DFT results

the reaction Ru(cymene)(chd)* → Ru(cyclo[C(CH(CH2)(CH3))CHCHC(CH3)CHCH])(chd)* + H* on Ru(10-15) precovered with 5.9 O per nm², 1.69 nm² cell, chd: 1,3-cyclohexadiene, cymene: p-cymene
functional: RPBE//rev-vdW-DF2
remark: the layer rearranges into a higher form than its reference, and a lower one may exist; the search may have missed a lower arrangement of the layer; the clean surface was searched harder than the layer
ΔΔE_TS (covered − clean, each vs. gas phase): 2.65 eV